Computed values

MgZnC2N4 in No. 10
functional: DFT-LDA
electron effective mass: 0.60 m_e

intermetallic WIr2Ga in No. 123
functional: HSE06 hybrid DFT
calculated band gap: 0.0 eV

PtGaGe in F-43m, Cu substituting for Pt, 1 in 8
functional: r2SCAN meta-GGA
density of states within about 0.4 eV of the Fermi level: 0.275 states/eV per atom

intermetallic Ba4Ag2Ga in No. 166, neutral Ga vacancy defect, 28-atom cell, from the pure elements
functional: r2SCAN meta-GGA
formation energy: 0.8 eV

PtTiNb2S8 in P3m1
functional: vdW-DF
density of states within about 0.4 eV of the Fermi level: 0.377 states/eV per atom

aureolin (K3CoN6O12), neutral N vacancy defect, 44-atom cell
functional: r²SCAN+rVV10
net spin moment of the cell: 1 μB
largest spin moment on one atom: 0.359 μB

ScMn2C2 (scandium manganese carbide) in No. 70
functional: HSE12s
density of states within about 0.4 eV of the Fermi level: 0.227 states/eV per atom

ordered CdS0.6Te0.4 in No. 160, Cl incorporated on the S sublattice (site 2 of 3), 1 in 12
functional: HSE06 hybrid DFT
remark: doubtful
substitution energy: 0.5 eV